Computed values

[HSE] Mg4MnSeTe4 (I-4, No. 82), (110) surface plane, a half layer of Mg termination above Te, from the bulk band edges: ionization potential = 6.33 eV